Calculated properties

Task: estimate the r²SCAN+rVV10 result for Bi$_2$O$_5$Ta (space group P$\bar{1}$, no. 2).
Answer: mean atomic volume 15 A^3/atom

Task: estimate the DFT-r2SCAN result for As$_3$BaLa$_3$S (space group P4/mmm, no. 123).
Answer: mean atomic volume 31 A^3/atom